First-principles data

At the r2SCAN meta-GGA level, MnRhPo (space group F-43m) shows a formation energy from the elements of -0.2 eV atom⁻¹.
At the r2SCAN meta-GGA level, Sc2Ge3Te (space group Cmcm) shows a formation energy from the elements of -0.7 eV atom⁻¹.
According to r2SCAN+rVV10, Na3GeTeSe2 (space group P21/c) has a bulk elastic modulus of 25 GPa.
According to r2SCAN meta-GGA, intermetallic Fe2Pd3 (space group R-3m) has a total magnetic moment per atom of 1.4 μB per atom.